Simulation summary

| compound | space group | method | volume [Å³ per atom] |
|---|---|---|---|
| hexagonal AsCuZn | P6₃mc | r2SCAN | 17.7 |
| tetragonal Hg₃Se₄Zn | I-42m | r2SCAN | 27.6 |